{"formula": "rhombohedral NaBa3NbO6 (sodium barium niobium oxide)", "sg": "R-3c", "xc": "derived from HSE06, and from the study of self-trapping (r2SCAN, with the carrier's self-interaction removed)", "calculated band gap Eg less the depth of the STH state [eV]": 2.73}
{"formula": "KLiZnO2", "sg": "C2/m", "xc": "derived from HSE06, and from the study of self-trapping (r2SCAN, with the carrier's self-interaction removed)", "calculated band gap Eg less the depth of the STH state [eV]": 2.82}
{"formula": "orthorhombic scandium oxide bromide", "sg": "Pmmn", "xc": "derived from HSE06, and from the study of self-trapping (r2SCAN+rVV10, with the carrier's self-interaction removed)", "calculated band gap Eg less the depth of the STH state [eV]": 3.18}
{"formula": "rhombohedral NaBa3BiO6 (sodium barium bismuth oxide)", "sg": "R-3c", "xc": "derived from HSE06, and from the study of self-trapping (r2SCAN, with the carrier's self-interaction removed)", "calculated band gap Eg less the depth of the STH state [eV]": 1.84}